| crystal | space group | system | theory | remark | result |
|---|---|---|---|---|---|
| fluorite-type CoSi2 | Fm-3m | Ga on Si's site | PBEsol | not checked against measurements | trace of the relaxation volume tensor 3.2 Å3; strain derivative of the formation energy under tensile biaxial strain in the (001) plane -30 meV/%; strain derivative of the defect formation energy under uniaxial tension along [100] -9 meV/% |
| YPdSi | Pmmn | r2SCAN structure, axes a < c < b | PBEsol | - | ballistic-limit conductance per cross-sectional area, current crossing the (001) plane 0.201 ×10¹⁵ S/m²; ballistic-limit conductance per cross-sectional area, current crossing the (100) plane 0.382 ×10¹⁵ S/m²; ballistic-limit conductance per cross-sectional area, current crossing the (010) plane 0.295 ×10¹⁵ S/m²; ballistic-limit conductance per cross-sectional area, current crossing the (110) plane 0.369 ×10¹⁵ S/m²; ballistic-limit conductance per cross-sectional area, current crossing the (101) plane 0.346 ×10¹⁵ S/m²; ballistic-limit conductance per cross-sectional area, current crossing the (011) plane 0.243 ×10¹⁵ S/m² |